Calculated properties

Crystal; Symmetry; Case; observed; Theory; Remark; Result
NbRh (100); Pmma; 20.4 Å thick film; -; DFT-r2SCAN; -; "mean NN distance 2.692 angstrom; film thickness (nucleus to nucleus) 18.41 angstrom; minimum atomic pair distance r_min 2.636 angstrom"
Mn6Co5Ni (001); Immm; 12.0 Å thick film; -; SevenNet-0 (machine-learned potential); -; surface energy per unit area 1.35 J m⁻²
CrB-type tantalum monoboride; -; substitutional Ag impurity at the Ta site, 1 out of 14; -; MACE-MPA-0 (machine-learned potential); -; substitution energy E_sub 4.14 eV
silver tetracyanoborate; P-43m; -; -; HISS; -; "calculated maximum bandgap in the neighbourhood of the Fermi energy 6.949 eV; calculated energy gap between occupied and unoccupied states 6.949 eV"
BaMgPF (101); P4/nmm; 7.8 Å thick film; -; HLE17; -; ionisation energy 5.16 eV
Fe3CoPtNi; Amm2; -; -; DFT-r2SCAN; -; magnetic moment 1.89 μ_B/atom
Ba3Fe3Si2TaO14; P321; neutral Fe self-interstitial, 46 atoms/cell; -; DFT-HSE06; not the ground state; "total spin moment m_s of the cell 32 μB; maximum spin magnetic moment on a single atom 4.010 μB"
DyTl; Pm-3m; (110) surface, 8.0 Å film; -; DFT-PBEsol; -; workfunction 3.65 eV
BaZnS2O8; P-3; -; -; M05-2X; -; "calculated maximum bandgap in the neighbourhood of the Fermi energy 10.70 eV; calculated energy gap between occupied and unoccupied states 10.70 eV"
HfW2MoSi8; Fmmm; -; -; DFT-r2SCAN; -; "length of lattice vector a 6.472 angstrom; unit-cell edge length b 6.475 angstrom; c-axis length 15.99 angstrom"
PuPt2Si2; P4/nmm; -; -; DFT-PBEsol; not the ground state; magnetic moment 1.06 μ_B/atom
Sr3AuIn3Ge2; P31m; neutral Ge vacancy, 27-atom cell; -; DFT-PBEsol; -; DOS within ~0.4 eV of E_F 0.304 states/eV per atom
D022 WNi3; -; neutral vacancy on the Ni sublattice (site 1 of 2), 36-atom supercell, W-rich conditions; -; r²SCAN+rVV10; -; formation enthalpy 1.77 eV
TaW6; -; (10-10) slab, slab thickness ca. 10 Å, Miller indices {541} in the underlying cubic lattice, Re substitution at the outermost W positions; -; DFT-HSE06; -; workfunction 4.67 eV
V4Fe5Ga; P4/mmm; -; -; DFT-r2SCAN; doubtful; magnetic moment 0.26 μ_B/atom
YSi3; I4/mmm; substitutional In impurity at the Si site (site 2 of 2), 1 out of 24; -; AM05; -; DOS within ~0.4 eV of E_F 0.370 states/eV per atom
Sr4Al2InPbBi8; Pmm2; -; -; DFT-r2SCAN; -; average nearest-neighbor distance around Pb (CN = 12) 3.570 angstrom
Mo2GaC MAX phase; P63/mmc; Co substituting for Mo, 1 in 16; -; DFT-PBEsol; -; DOS within ~0.4 eV of E_F 0.587 states/eV per atom
Au2AgZn4; R-3m; -; -; DFT-HSE06; -; DOS within ~0.2 eV of E_F 0.225 states/eV per atom
YTi2Co3 (110); P4/mmm; 10.5 Å thick film; -; DFT-HSE06; -; DOS within ~0.2 eV of E_F 0.617 states/eV per atom
Y6Rh5Pd; Cmmm; (010) surface, 7.2 Å film; -; DFT-r2SCAN; -; surface energy per unit area 1.39 J m⁻²
Ti3AlCN; P-3m1; neutral Ti-on-Al antisite, 48-atom cell; -; optPBE-vdW; -; DOS within ~0.4 eV of E_F 0.485 states/eV per atom
SrScPt2Ga2; P-3m1; -; -; PET-OMat-S (machine-learned potential); -; minimum optical phonon frequency ω_min at the Γ point (imaginary modes negative) 59.01 1/cm
PdNb2S6; C2/m; -; -; rev-vdW-DF2; -; DOS within ~0.2 eV of E_F 0.161 states/eV per atom
paratellurite (tellurium dioxide); -; (101) surface, 8.1 Å thick film; -; DFT (LDA); -; ionisation energy 6.31 eV
yttrium orthovanadate; I4_1/amd; substitutional Dy impurity at the Y site, 1 out of 6; -; PBE0; -; "calculated energy gap between occupied and unoccupied states 5.083 eV; total spin moment m_s of the cell 5 μB; maximum spin magnetic moment on a single atom 4.944 μB"
TiNbMo; P3m1; (11-20) surface, 4.5 Å film; -; HSE03+SOC; doubtful: it includes the strain energy of another functional's geometry; surface energy per unit area 2.42 J m⁻²
Sb4S2SeTe3; Cm; sheet, 1 layer; -; mTASK; doubtful; ionisation energy 6.03 eV
stannite-type CZTSe; -; substitutional Al impurity at the Cu site, 1 out of 8; undoped Cu2ZnSnSe4 (tetragonal, I-4): band gap 1.0 eV; optPBE-vdW; -; "calculated maximum bandgap in the neighbourhood of the Fermi energy 0.464 eV; calculated energy gap between occupied and unoccupied states 0.000 eV"
Mg3NiO4; Cmmm; neutral vacancy on the Mg sublattice (site 1 of 2), 32 atoms/cell; -; DFT-HSE06; -; "calculated energy gap between occupied and unoccupied states 0.214 eV; total spin moment m_s of the cell 6 μB; maximum spin magnetic moment on a single atom 1.683 μB"
ScPt2Zn2Ga2; R-3m; (0001) surface, 6.9 Å film; -; DFT (LDA); -; workfunction 4.25 eV
La2Ir6Zn; P-3m1; -; -; vdW-DF-cx; -; DOS within ~0.4 eV of E_F 0.894 states/eV per atom